Calculated properties

The (100) surface of MnIr2Co [I-4m2] (7.3 Å film) was studied in MACE-MPA-0 (machine-learned potential), where its E_surf equals 2.49 J/m^2.
A substitutional silicon impurity at the aluminum site (Si_Al) (next to 8 Ag and 4 Al) in Ag5Al3 [P-4m2, #115] (1 out of 12) was studied in r²SCAN, where its density of states within about 0.4 eV of the Fermi energy equals 0.269 states/eV per atom.
the (010) C2HfTa2 surface [Immm, #71] (8.6 Å thick film) was studied in WC, where its density of states within about 0.2 eV of the Fermi energy equals 0.382 states/eV per atom.
Within HSE06, a neutral gallium self-interstitial (Ga_i) in Ga5InSr5 [P-6m2, #187] (pure-element reservoirs, 33-atom supercell) (remark: doubtful: it includes the strain energy of another functional's geometry) is found to have an energy of formation of 1.16 eV.
Si substituting for Se (6-fold site) in Sb2Se2Te [R3m] (1 in 14) was studied in r2SCAN+D3(BJ), where its ΔE_sub equals 2.20 eV.
Within HSE06, a substitutional aluminum impurity at the tin site (Al_Sn) (14-fold site) in Nb4Sn3 [I4/mmm, #139] (1 out of 15) (remark: doubtful) is found to have a ΔE_sub of -0.35 eV.
the (001) Ba4I4Te surface [C2/m, #12] (10.3 Å thick film) was studied in r²SCAN, where its WF equals 2.38 eV.
Within r²SCAN, BCGa2La6 [Cm, #8] is found to have a volume per atom of 27.4 Å^3/atom.
Within r²SCAN, a substitutional nickel impurity at the silver site (Ni_Ag) in AgBaSb [P63/mmc, #194] (1 out of 8) is found to have a ΔE_sub of 0.89 eV.
the (100) Ag2Al2Sr surface [I4/mmm, #139] (6.5 Å thick film) was studied in HSE06, where its density of states within about 0.2 eV of the Fermi energy equals 0.360 states/eV per atom.
Within r²SCAN, AlIn5P4Sb2 [P1, #1] is found to have an a of 4.281 Å, a lattice constant b of 7.406 Å and a c-axis length of 11.33 Å.
A neutral Ge vacancy (next to 1 Ge, 2 Rh and 2 Ru) in La2Ru3RhGe4 [P-4m2] (30-atom cell) was studied in r2SCAN+SOC, where its density of states within about 0.4 eV of the Fermi energy equals 0.529 states/eV per atom.
the (10-10) 4H-CSi surface (5.3 Å film with H-terminated surfaces) was studied in r²SCAN, where its electron affinity (EA) equals 1.71 eV.
Li3SSe3Ta [R3m, #160] was studied in TASK, where its calculated largest energy gap near the Fermi level equals 3.550 eV and its calculated HOMO-LUMO gap equals 3.550 eV.
Within r²SCAN, CrWTiHf2N5 [Imm2] (remark: doubtful) is found to have a density of states within about 0.4 eV of the Fermi energy of 0.391 states/eV per atom, a spin polarization ratio near the Fermi energy of -14.15 % and a largest on-site spin moment of 2.755 Bohr magnetons.
Within r2SCAN+SOC, a substitutional phosphorus impurity at the sulfur site (P_S) (next to 2 Nb and 1 W) in a sheet of NbS2Te2W (1 out of 12) (remark: doubtful: the cells may differ in a second way, such as a distortion that only some of them made, so their differences needn't come from the stated change) is found to have a density of states within about 0.4 eV of the Fermi energy of 0.449 states/eV per atom.
the (100) CdKNaS4Sn surface [I-4, #82] (17.4 Å thick film) was studied in SCAN+rVV10 (remark: doubtful: it includes the strain energy of another functional's geometry), where its E_surf equals 0.43 J/m^2.
Within r²SCAN, the (001) HgSe surface [Pmmn, #59] (6.4 Å thick film) is found to have a calculated band gap of 0.48 eV. As measured, bulk HgSe (F-43m) has a band gap of 0.0 eV (zero-gap material).
Within r2SCAN+rVV10, Ge2SbAsF10 [P1] (remark: doubtful: the cell and its end members may not have kept one structure) is found to have a ΔE_mix vs. P1 GeSbF5 and P1 GeAsF5 of 4.677 meV/atom.
the (010) HfSr2Te4 surface [Pbam, #55] (6.6 Å thick film) was studied in HSE06, where its E_surf equals 0.48 J/m^2.
the (111) Cu3Au-type Mn3Sb surface (6.5 Å thick film) was studied in LDA (remark: doubtful: it includes the strain energy of another functional's geometry), where its E_surf equals 1.16 J/m^2.
Within PET-OMat-S (machine-learned potential), the (100) surface of BaAu2InSn [I-4m2] (4.6 Å film) is found to have an E_surf of 0.51 J/m^2.
A (100) film of TiPt8 (about 8 Å thick, with Ni for the outermost Pt) was studied in PBEsol, where its WF equals 4.66 eV.
A substitutional arsenic impurity at the phosphorus site (As_P) in CaO8P2Ti [C2/m, #12] (1 out of 6) was studied in LDA, where its calculated largest energy gap near the Fermi level equals 2.311 eV and its calculated HOMO-LUMO gap equals 2.311 eV.
Ni3Ru5 [P-6m2, #187] was studied in PBEsol+DMFT, where its largest local d moment surviving at long times in the paramagnet equals 0.184 Bohr magnetons and its maximum short-time (τ = 0) d-shell moment equals 1.583 Bohr magnetons.
HfNbO8Ti2 [Cmmm, #65] was studied in SevenNet-l3i5 (machine-learned potential) (remark: without LO-TO splitting), where its ω_max(Γ) equals 677 1/cm.
Within r²SCAN, a substitutional sulfur impurity at the antimony site (S_Sb) (7-fold site) in Ba5Sb4 [P21/c, #14] (1 out of 16) (remark: doubtful: differences from other cells or methods may come from unequal k-meshes, smearings or other settings) is found to have a largest on-site spin moment of 0.198 Bohr magnetons.
Within r²SCAN, a neutral indium-site vacancy (V_In) in InSn2Y2 [P4/mbm, #127] (cell size N_atoms = 30) is found to have a mean radial shift ⟨Δr⟩ of the defect's first neighbours (negative if inward) of -0.180 Å and a maximum change in position of a host atom of 0.307 Å.
Within HSE06, the (100) Nb7Ru surface [I4/mmm, #139] (11.4 Å thick film) (remark: doubtful) is found to have a density of states within about 0.2 eV of the Fermi energy of 0.656 states/eV per atom.
Pt4Si4TiZr2 [Immm, #71] was studied in LDA, where its density of states within about 0.4 eV of the Fermi energy equals 0.411 states/eV per atom.
Within HSE06, a substitutional nitrogen impurity at the oxygen site (N_O) (next to 1 Cr) in CrIn2O8Te [Cmmm, #65] (1 out of 16) is found to have a calculated largest energy gap near the Fermi level of 2.228 eV, a calculated HOMO-LUMO gap of 2.228 eV, a total spin magnetic moment of the cell of 3 Bohr magnetons and a largest on-site spin moment of 1.865 Bohr magnetons.
A substitutional antimony impurity at the silicon site (Sb_Si) (site 5 of 5) in Mo4Si10V [I4/mmm, #139] (x_Sb = 5%) was studied in optB88-vdW, where its density of states within about 0.4 eV of the Fermi energy equals 0.187 states/eV per atom.